Calculated properties

Sr₂CaF₆ (No. 71) (pressurized to 10 GPa) was studied in PBEsol, where its mean atomic volume equals 13.5 Å^3/atom. Within r2SCAN, cubic Cs₃AlF₆ (-1% strain applied along the [110] axis) is found to have a lowest optical-branch frequency at the BZ center (negative for an imaginary mode) of -37.31 cm-1, a mean high-frequency relative permittivity of 2.209 and a n_avg (long-wavelength limit, mean over directions) of 1.486. FePd (P-6m2) was studied in PBEsol, where its mean atomic volume equals 13.2 Å^3/atom. Mg5ZnSSe5 (Pm) was studied in PBEsol, where its directionally averaged hole effective mass (harmonic mean) equals 0.480 m₀. Within PBEsol, ordered Mg₀.₂₅Zn₀.₇₅S₀.₅Se₀.₅ (No. 156) is found to have an a-axis lattice constant of 3.937 Å, a unit-cell edge length c of 12.88 Å, a mass per unit volume of 4.248 g/cm^3, an average nearest-neighbor distance ⟨dNN⟩ of 2.367 Å, a minimum first-shell coordination distance d_min of Mg of 2.416 Å and a maximum first-shell Mg–neighbour separation r_max of 2.579 Å. dolomite-type BaB₂SnO₆ was studied in HSEsol, where its calculated lowest direct bandgap equals 5.934 eV. Within PBEsol, wurtzite GeC (from an initial WZ structure) is found to have a calculated Eg of 2.27 eV. Sc₆InN₇ (No. 12) was studied in PBEsol (remark: doubtful), where its ε(0) equals 48.6. Within LDA, SrTaO₂Se (No. 123) is found to have a lowest optical-branch frequency at the BZ center (negative for an imaginary mode) of -121.0 cm-1. PtSTe (F-43m) was studied in PBE, where its ΔEf equals -0.36 eV/atom. Within LDA, rocksalt TiC (No. 225) is found to have a DOS within ~0.2 eV of EF of 0.149 states/eV per atom. LuYAl₂O₆ (No. 155) was studied in PBEsol, where its mean atomic volume equals 10.0 Å^3/atom. Within Stillinger-Weber (force field), ordered Hg₀.₂Cd₀.₄Zn₀.₄S (No. 160) (biaxially strained by +3% in the (0001) plane) is found to have a mean atomic volume of 23.6 Å^3/atom. Within r2SCAN, an atomically thin sheet of GaS is found to have an ionisation energy of 6.51 eV. Within PBE, Ba₄CoPd₄Si₅ (No. 63) is found to have a maximum spin magnetic moment on a single atom of 0.000 μ_B. GaB3N2Sb2 (P3m1) was studied in PBEsol, where its ΔEf equals 0.42 eV/atom.